r²SCAN+rVV10 with HSE06 band edges predicts that C_{Sb} in orthorhombic antimony trisulfide (on the 4c site with 5 S neighbours at a mean 2.70 Å) (remark: this method missed its lab check on levels) has a zero-phonon line (ZPL) for hole capture at q = -1 of 1.56 eV, a reorganisation energy λ for hole capture by a centre of charge -1 of 0.29 eV, an average vibrational quantum for hole capture by a center of charge -1 of 40 meV, a lower bound on the Huang–Rhys factor S for hole capture in charge state -1 of 7.2, a classical activation barrier to radiationless hole capture at a centre of charge -1 of 1.41 eV and a PL FWHM (300 K, hole capture, initial charge -1) of 0.31 eV.
r²SCAN+rVV10 predicts that ZrO₂ in the monoclinic P21/c phase, Al substituting on 6.25% of cation sites and H on 3.12% of anion sites (stress-free, one quasi-random Zr30Al2O62H2 cell) has a volumetric mass density of 5.658 g/cm3 and an effective polar-mode frequency of 359 cm⁻¹.